Formula, System, Functional, Remark, Result
α-quartz SiO2(0001) with 9.7 geminal silanols per nm², "C atom (in C11H25HfN3; bonded to 3 H and N; 3.5 Å above the adsorbate-free surface's top heavy atom) of reacted HfCp(NMe2)3 (turned into C11H25HfN3 (with H2 from the slab, on O)), coverage 0.70 per nm²", PBEsol ΔSCF on r2SCAN+rVV10 geometries, "its lab check passed, but had no case like this; other products may be lower", "core-level C 1s binding energy (from the vacuum level of the adsorbate-free surface, calibrated to one measured line) 292.26 eV"
hydroxylated (-111) surface of monoclinic HfO2 with 2.3 terminal and 2.3 bridging OH groups per nm², "C atom (bonded to 2 H, C and Ru, and to Hf of the surface) of intact adsorbed (2,4-dimethylpentadienyl)(ethylcyclopentadienyl)ruthenium, coverage 0.76 per nm²", r2SCAN ΔSCF on r2SCAN+rVV10 geometries, "its lab check passed, but had no case like this", "core-level C 1s binding energy (from the vacuum level of the adsorbate-free surface, calibrated to one measured line) 288.88 eV"
0.25 ML O(hcp)/Ru(0001)-(2×2), "C atom (bonded to 2 O and C) of intact adsorbed tBuCOOH, coverage 0.99 per nm²", RPBE ΔSCF on r2SCAN+rVV10 geometries, "its lab check passed, but had no case like this", "core-level C 1s binding energy (from the Fermi level, calibrated to one measured line) 287.24 eV"